Simulation summary

According to PBEsol, Ti substituting for Nb in β-Nb2C (space group P-31m) (1 in 18) has an electronic DOS in a window of about ±0.4 eV centered on the Fermi energy of 0.531 states/eV per atom. According to PBEsol, monoclinic VAgSrTe3 (space group P21/m) has a smallest interatomic separation of 2.724 angstrom. According to PBEsol, gadolinium substituting for molybdenum in trigonal MoP (molybdenum phosphide) (space group P3m1) (1 in 18) has an energy of substitution of 0.73 eV. According to optB86b-vdW, tantalum substituting for zirconium (8-fold site) in hexagonal NiZr5Sb3 (space group P63/mcm) (1 in 20) (remark: doubtful: it includes the strain energy of another functional's geometry) has an energy of substitution of 1.24 eV.